Calculations on a C atom (in C16H41HfN4; bonded to 2 H, N and C; C-N 1.48 Å, C-C 1.52 Å; one of 3 alike) of reacted Hf(NEt2)4 (turned into C16H41HfN4 (with H from the slab, on O)) on hydroxylated monoclinic HfO2(-111), with 2.3 terminal OH and 2.3 bridging OH per nm² (coverage 0.57 per nm²) with HSE06 ΔSCF on r²SCAN+rVV10 geometries (remark: not checked against measurements; other products may be lower) yield a core-level C 1s binding-energy shift (relative to C bonded to 2 H, N and C in gaseous Hf(NEt2)4, a mean over 8 such atoms) of -0.06 eV.
With HSE06 ΔSCF on r²SCAN+rVV10 geometries, we obtain for a C atom (in C4H13AlNO; bonded to 2 H, N and C) of the adsorbed product of the step O-AlH2(NEtMe2)* + H2O → O-AlH(OH)(NEtMe2)* + H2 (earlier: AlH3(NEtMe2) binds at O-H and loses H as H2) on hydroxylated α-Al2O3(0001) (15.3 bridging OH/nm²) (adsorbate coverage of 0.73 per nm²) (remark: not checked against measurements; the product may have lower forms) a core-level C 1s binding-energy shift (relative to C bonded to 2 H, N and C in gaseous AlH3(NEtMe2)) of -2.02 eV.
Calculations on a C atom (in a molecule with no bond to the surface; bonded to 3 H and N; one of 6 alike) of intact adsorbed SiH(NMe2)3 on (101)-oriented α-cristobalite SiO2 with a single-silanol surface concentration of 4.9 × 10¹⁴ cm⁻² (adsorbate coverage of 0.61 per nm²) with HSE06 ΔSCF on r²SCAN+rVV10 geometries (remark: not checked against measurements) yield an EB(C 1s) − EB(C 1s, C bonded to 3 H and N in gas-phase SiH(NMe2)3) of -0.29 eV.
Calculations on a C atom (in C2H5; bonded to 2 H and C, and to Ge of the surface; one of 2 alike) of the adsorbed product of the step ZnEt* → Zn* + Et* (earlier: ZnEt2 dissociates at its bond to Et) on bare Ge(100), with buckled dimers (p(2×2)) (coverage 0.78 per nm²) with HSE06 ΔSCF on r²SCAN+rVV10 geometries (remark: not checked against measurements; the product may have lower forms) yield a carbon 1s binding-energy shift relative to gas-phase Zn(C2H5)2 C bonded to 3 H and C of -1.66 eV.
Calculations on a C atom (in CH3; bonded to 3 H, and to 2 Rh of the surface) of the adsorbed product of the step OMe* → O* + CH3* (earlier: OMe is adsorbed alone) on bare (111)-oriented rhodium surface (adsorbate coverage of 1.01 per nm²) with PBEsol ΔSCF on r²SCAN+rVV10 geometries (remark: not checked against measurements; the product may have lower forms) yield a core-level C 1s binding-energy shift (relative to C bonded to 3 H and O in gaseous MeOH, after adding the adsorbate-free surface's work function) of -3.63 eV.
Calculations on a C atom (bonded to 1 H at 1.10 Å and 3 Si at 1.81 to 1.84 Å; bonded to the added H; 0.7 Å into the 4H-SiC from the interface) at interstitial H (charge -1; 1.7 Å into the 4H-SiC from the interface) in a stack of SiO2/4H-SiC(1-100) interface with HSE06 ΔSCF (remark: atoms' shifts narrowly missed their lab check; one small model of the interface) yield a C 1s chemical shift relative to the same atom in the absence of the defect of -2.41 eV.
With RPBE ΔSCF on r²SCAN+rVV10 geometries, we obtain for a C atom (bonded to H and 2 C, and to W of the surface; one of 3 alike) of intact adsorbed aniline on bare W(110) (coverage 0.88 per nm²) (remark: not checked against measurements) a core-level C 1s binding-energy shift (relative to C bonded to H and 2 C in gaseous aniline, a mean over 3 such atoms, after adding the adsorbate-free surface's work function) of -0.82 eV.
With PBEsol ΔSCF on r²SCAN+rVV10 geometries, we obtain for a C atom (bonded to H and 2 C, and to N of the surface) of intact adsorbed Ru(EtCp)2 on clean AlN(10-10) (adsorbate coverage of 0.59 per nm²) (remark: not checked against measurements; partly dissociated, with a bond stretched by over 18%) a core-level C 1s binding-energy shift (relative to C bonded to H, 2 C and Ru in gaseous Ru(EtCp)2, 1.43, 1.43 and 2.18 Å from its heavy neighbours) of 0.79 eV.
Calculations on a C atom (in C4H13N2OZr; bonded to 3 H and N; one of 4 alike) of the adsorbed product of the step O-Zr(NMe2)3* + H2O → O-Zr(NMe2)2(OH)* + HNMe2 (earlier: Zr(NMe2)4 binds at O-H and loses NMe2 as HNMe2) on OH-terminated m-ZrO2(-111) (4.5 bridging OH nm⁻²) (adsorbate coverage of 0.75 per nm²) with HSE06 ΔSCF on r²SCAN+rVV10 geometries (remark: not checked against measurements; the product may have lower forms) yield a C 1s core-level shift (CLS) vs. gas-phase Zr(NMe2)4 C bonded to 3 H and N, mean of 8 alike atoms of -0.81 eV.
With PBEsol ΔSCF on r²SCAN+rVV10 geometries, we obtain for a C atom (bonded to H and 2 C, and to 2 Mo of the surface; C-C 1.48 to 1.52 Å, C-surface Mo 2.24 to 2.61 Å) of intact adsorbed CoCp2 on bare Mo(110) (coverage 0.89 per nm²) (remark: not checked against measurements; partly dissociated, with a bond stretched by over 18%) a XPS chemical shift of C 1s vs. C bonded to 4 H in CH4(g) (adsorbate-free surface work function added) of -1.87 eV.
Calculations on a C atom (bonded to H, N and C; one of 2 alike) of intact adsorbed pyridine on fluorinated anatase TiO2(101) bearing F at 5.2 terminal and 5.2 bridging sites per nm² (adsorbate coverage of 0.86 per nm²) with HSE06 ΔSCF on r²SCAN+rVV10 geometries (remark: not checked against measurements) yield a C 1s core-level shift relative to the C bonded to H, N and C in gas-phase pyridine of 0.90 eV.
With RPBE ΔSCF on r²SCAN+rVV10 geometries, we obtain for a C atom (in C2H5; bonded to 2 H and C, and to 3 Ta of the surface) of reacted EtSH (split into C2H5 (on Ta), S (on Ta) and H (on Ta)) on bare θ-TaN(0001), ending in Ta (adsorbate coverage of 1.12 per nm²) (remark: not checked against measurements; the surface is metastable, as it has a lower form; other products may be lower) a core-level C 1s binding-energy shift (relative to C bonded to 2 H, C and S in gaseous EtSH, after adding the adsorbate-free surface's work function) of -1.76 eV.